| formula | system | method | remark | C 1s core-level binding energy (CLBE, from the surface's pre-adsorption vacuum level, aligned to one measured peak) [eV] |
|---|---|---|---|---|
| amorphous SiO₂ after drying, with 1.4 free OH/nm² and exposed, strained Si centers | C atom (bonded to H, O and C) of intact adsorbed MeCHO, adsorbed at an areal density of 0.69/nm² | HSE06 ΔSCF on r2SCAN+rVV10 geometries | its lab check passed, but had no case like this; one small patch, and a learned potential made the glass; the surface is metastable, as it has a lower form; at best metastable, as a reacted form is lower; less sure, as electrons probably drifted into a level that the hole pulls down | 295.30 |